When Hf$_{4}$CN$_{3}$ (space group Cmmm, No. 65) (biaxial ε$_{∥}$ = +1%, (100) plane) is calculated with PBEsol, the electronic DOS in a window of about ±0.2 eV centered on the Fermi energy is 0.250 states/eV per atom, the strain energy is 4.083 meV/atom and the direction-averaged in-plane stress σ$_{ip}$ (positive for tension) is 5.547 GPa. We ran r²SCAN on Zr$_{3}$N$_{4}$ (space group I-43d, No. 220) and found that its density ρ is 4.926 g/cc, its avg. NN distance r$_{NN}$ is 2.075 Å, its a-axis lattice constant is 7.632 Å and its mean bond length between the Zr site and its 4 nearest neighbours is 2.075 Å. In the lab, Zr3N4 (cubic (c-Zr3N4), I-43d) shows a density of 7.15 g/cm³.